Simulation summary

Crystal & System & Functional & Remark & Activation energy E$_a$ with respect to the adsorbed reactant state [eV] & Energy of the transition state with respect to the infinitely separated reactants [eV] & Effective activation energy E$_a$,eff (largest rise from any state to any subsequent state, desorption included) [eV] \\
\hline
α-cristobalite SiO$_2$(101) surface with 4.9 single silanols/nm² & etch step (*O)TiF3 + H2O(g) → *OH + TiF3(OH)(g) (H2O breaking the last Ti-O back bond; once the site has reacted with 2 HF; Ti in place of the reacting Si atom; the site also has a dative bond to *OH), periodic slab with a lateral area of 1.63 nm² & RPBE//r²SCAN+rVV10 & r2SCAN+rVV10 missed its lab check on barriers; a higher saddle may lie on the way; the saddle covers only a later part of the step & 1.19 & 0.93 & 1.19 \\